DFT results

According to r²SCAN+rVV10, the band of the bend of OH bonded to Si (mixed with the Si-O stretch of OH bonded to Si; motion of the slab's own bonds; 5 modes per cell) at the reacting site after the step O-SiMe3* + Si2Cl6 → O-Si(SiCl3)Cl2* + SiMe3Cl (earlier: SiMe3(NMe2) binds at O-H and loses NMe2 as HNMe2; SiCl3 = trichlorosilyl) on low-cristobalite SiO₂(101) (single-silanol coverage: 4.9 nm⁻²) (simulation cell of 1.6 nm²) (remark: the product may have lower forms) has a share of the named motion in the band of 62 %.
At the r²SCAN+rVV10 level, the band of the bend of CH bonded to two C and Ru (mixed with the C-C stretch of CH bonded to two C and Ru; the 3rd highest in wavenumber of 6 such; 3 modes per cell) at the reacting site after the step RuCp2 → C10H9Ru* + H* (RuCp2 dissociates at a C-H bond of a ring) on adsorbate-free Ru(0001) (simulation cell of 1.0 nm²) (remark: the product may have lower forms) shows a share of the named motion in the band of 77 %.